{"compound": "Al segregated at the Σ7 (21-30)[0001] symmetric tilt grain boundary in hcp Ru", "system": "replacing the least crowded ruthenium atom, one solute atom for every 0.61 nm²", "method": "r2SCAN", "remark": "this method missed its lab check", "segregation energy ΔE_seg from a bulk Ru substitutional site (negative if bound) [eV]": -0.75}